{"compound": "cubic SrTiO3 (Pm-3m) with Ta on 12.5% of the Ti sites (2.1×10²¹ cm⁻³)", "system": "periodic array of neutral dopants, at the undoped r2SCAN lattice, no spin-orbit coupling", "method": "TASK on r2SCAN geometries", "remark": "not checked against measurements; forms that distort the whole host were lower", "Ta contribution to the conduction band minimum [%]": 8.8, "conduction band edge spin splitting (minority minus majority) [eV]": 0.047}